formula, symmetry, system, expt., theory, remark, result
(11-20)-oriented CuPt-ordered InAs0.5Sb0.5 surface, -, 4.5 Å thick film, -, r2SCAN meta-GGA, -, surface energy γ 0.4 J m⁻²
TaNbO5, Pmn21, -, -, DFT (PBEsol), doubtful: it includes the strain energy of another functional's geometry, formation energy from the elements -2.9 eV/atom
ordered Sb2S0.5SeTe1.5, "Cm, monoclinic", "sheet, 3 monolayers", -, PET-MAD-S 1.6+D3(BJ) (machine-learned potential), -, cleavage energy 0.3 J m⁻²
TaMoCN, P3m1, -, -, DFT (PBE), -, cell volume per atom 11 Å³/atom
TaS2 (tantalum sulfide), "R-3m, rhombohedral", "sheet, 1-layer", -, vdW-DF-cx, -, cleavage energy 0.5 J m⁻²
intermetallic W6RhPt, "P4/mmm, tetragonal", "substitutional Au on the Pt site (Au(Pt)), substituted fraction x = 1/4", -, DFT (PBEsol), -, "lattice constant a 3.947 Å; c 7.877 Å; doped-site bond distance d_avg, averaged over the 12 nearest neighbours 2.810 Å; change in average atomic volume 0.262 %"
InGaO3, R3c, "(11-20) surface, 7.9 Å film", -, DFT (PBEsol), -, E_vac − E_VBM 6.9 eV
(001)-oriented body-centered tetragonal In surface, -, 13.7 Å thick film, "In (I4/mmm): mean surface energy = 0.674 J/m² (high temperature, near melting point)", DFT (PBEsol), doubtful: it includes the strain energy of another functional's geometry, surface energy γ 0.5 J m⁻²
TiTaSi4 (titanium tantalum silicide), "F222, orthorhombic", "(110)-oriented surface, 8.3 Å thick film", -, DFT (PBE), doubtful: it includes the strain energy of another functional's geometry, surface energy γ 2.5 J m⁻²
PdNiGe2 (palladium nickel germanide), "Pmn21, orthorhombic", "(100)-oriented surface, 7.1 Å thick film", -, PBE+rVV10L, doubtful: it includes the strain energy of another functional's geometry, surface energy γ 1.5 J m⁻²
fluorite CdF2, Fm-3m, "(111) surface, 12.5 Å film", "CdF2 (fluorite, Fm-3m): electron affinity = 4 eV (single crystal, photoemission yield)", r2SCAN meta-GGA, -, CBM depth below vacuum 4.7 eV
intermetallic Li3Bi, "P63/mmc, hexagonal", -, -, DFT (PBEsol), -, lattice constant a 4.764 Å; c 8.466 Å